Calculated properties

reaction NiCp2* → Ni(Cp)* + (Cp)* on Ni/Si-terminated NiSi(111) precovered with 7.8 Ni per nm², in-plane cell area 1.54 nm² by r²SCAN+rVV10//rev-vdW-DF2 (remark: the same calculation in rev-vdW-DF2 missed its lab check on clean surfaces' barriers) -> transition-state energy referenced to the vapour-phase reactant -3.29 eV
the reaction SiH3Cl* → SiH2Cl* + H* on Si-terminated C54-TiSi2(111) precovered with 8.8 Br per nm², 1.36 nm² cell by r²SCAN+rVV10//rev-vdW-DF2 (remark: the same calculation in rev-vdW-DF2 missed its lab check on clean surfaces' barriers; the layer has a lower arrangement that the search missed; the barrier may be too high, as the path starts above the reactants' lowest state; the surface itself rearranges; counts from the reactant's rearranged layer; the top may be too high, as its layer is in a higher form than the reactant's; the search may have missed a lower arrangement of the layer; may include a further rebuilding of the surface; the layer is metastable) -> transition-state energy referenced to the vapour-phase reactant 1.84 eV